Computed values

* cubic perovskite potassium manganese chloride, -1% biaxial strain in the (111) plane: PBEsol maximum atom-resolved spin moment 4.147 μ_B, E(ε) − E(0) 1.405 meV atom⁻¹, mean in-plane stress σ_∥ (positive = tensile) -0.649 GPa; vs experiment: unstrained KMnCl3 (α, Pnma): ordered moment = 4.6 μB (for Mn)
* MgBi2O6 (P-31m, No. 162): PBEsol (remark: doubtful: the gap is so narrow that the bands may be inverted) m_e* 0.13 mₑ
* KFeO6I (P312, No. 149), at 5 GPa: PBEsol volume 13 Å³ per atom
* Y3HfZn2Al6 (R3m): PET-OMat-S (machine-learned potential) B_0 82 GPa
* LaCo4Si (Cmmm, No. 65): MACE-MPA-0 (machine-learned potential) Hill-averaged shear modulus G_H 42.78 GPa, E_Hill 115.5 GPa, isotropic Poisson ratio (VRH) 0.350, v_L (polycrystal) 4.886 km s⁻¹, v_t (polycrystal) 2.349 km s⁻¹, Debye temperature derived from elastic moduli 323.4 K
* Mg3Cd2ZnS6 (P-4m2, No. 115): PBEsol m_e* 0.20 mₑ
* BaSrAg2AsSb (Imm2, No. 44): LDA DOS within ~0.4 eV of E_F 0.095 states/eV per atom
* Ga3Al2P4Sb (R3m), -1.5% biaxial strain in the (11-20) plane: HSE06 theoretical direct gap E_g,dir 0.682 eV, median optical transition energy 5.216 eV
* Pb6SSe3Te2 (P3m1, No. 156): PBEsol enthalpy of formation -0.5 eV atom⁻¹
* Ta3SnSi (Cmmm, No. 65), on the lattice of Zr3SnSi: PBEsol theoretical VBM–CBM gap 0.0 eV
* Pt5InGe (P4/mmm, No. 123), +1.5% biaxial strain in the (001) plane, other dimensions held: PBEsol DOS within ~0.2 eV of E_F 0.524 states/eV per atom, E(ε) − E(0) 10.56 meV atom⁻¹, mean in-plane stress σ_∥ (positive = tensile) 6.674 GPa
* C18H19Cl2FeN6O3S2 (Cc, No. 9): RS-DDH theoretical VBM–CBM gap 2.5 eV
* CoPt2Ni5 (I4/mmm, No. 139), -0.75% uniaxial strain along [001]: PBEsol total magnetic moment per atom 0.7 Bohr magnetons per atom
* C6H4Br2O2S (Pc, No. 7): MS0 m_e* 1.04 mₑ
* CdAs2 (cadmium diarsenide) (I4122, No. 98), +2% biaxial strain in the (110) plane, other dimensions held: r2SCAN photon energy at which the absorption coefficient reaches 10 μm⁻¹ 1.733 eV, optical reflectivity at a wavelength of 589 nm 43.86 %, optical constant n at 589 nm 4.660, optical extinction coefficient at a wavelength of 589 nm 1.080, optical constant n at 193 nm 1.220, optical extinction coefficient at a wavelength of 193 nm 2.170
* SnPt2STe4Se (Cm, No. 8): HISS DOS within ~0.2 eV of E_F 0.072 states/eV per atom
* Ca6Cd2N (Fm-3m): r2SCAN volume 29 Å³ per atom
* Li2BaGeS3Se (Cm, No. 8): B1WC theoretical direct gap E_g,dir 3.003 eV
* Sn2HgZnS4 (Cm, No. 8): r2SCAN hole effective mass m_h* harmonically averaged over directions 0.647 mₑ
* AuSbO2 (R-3m): r2SCAN (remark: doubtful) enthalpy of formation 0.0 eV atom⁻¹
* C3H5NS2 (P-1, No. 2), at 3 GPa: rVV10 hole effective mass m_h* harmonically averaged over directions 1.027 mₑ
* Cr4PtPdNi2 (Cmmm, No. 65), at 10 GPa: HSE06 theoretical VBM–CBM gap 0.0 eV
* MoNi4Pd2Zn (P-4m2, No. 115): MACE-MPA-0 (machine-learned potential) C44 95.29 GPa, isotropic Poisson ratio (VRH) 0.307, v_L (polycrystal) 5.358 km s⁻¹, v_t (polycrystal) 2.826 km s⁻¹, Debye temperature derived from elastic moduli 401.2 K
* 4H-germanium carbide, -4.5% uniaxial strain along [0001]: r2SCAN m_e* 0.33 mₑ
* YbNi2As2 (I4/mmm, No. 139), +1% biaxial strain in the (100) plane: MS-B86bl (remark: 4f levels left out) theoretical VBM–CBM gap 0.0 eV
* CaIn2Bi (P4/mmm, No. 123): r2SCAN volume 28 Å³ per atom
* TaV5Rh2 (P-4m2, No. 115): PBEsol (remark: doubtful: the average over energy may be far from the value at the Fermi level itself, and can even change the other way) DOS within ~0.2 eV of E_F 0.818 states/eV per atom
* V6GeSn (Pm-3, No. 200), at 6 GPa: r2SCAN volume 14 Å³ per atom
* Fr3RbK2Bi2 (P3m1, No. 156): HSE06 theoretical VBM–CBM gap 0.2 eV
* SrCdS2O8 (R-3): SevenNet-l3i5 (machine-learned potential) Hill-averaged shear modulus G_H 21.93 GPa, E_Hill 57.67 GPa, C11 90.89 GPa, C12 46.27 GPa, C13 36.63 GPa, C33 60.98 GPa
* In3Ag2Co2Sb3 (P3m1, No. 156), -3.6% uniaxial strain along [1-100], other dimensions held: HSE06 DOS within ~0.2 eV of E_F 0.357 states/eV per atom, E(ε) − E(0) 9.566 meV atom⁻¹, σ (uniaxial, tension positive) -4.299 GPa
* NbTeSe (P-3m1, No. 164): HSE06+D3(BJ) DOS within ~0.4 eV of E_F 0.484 states/eV per atom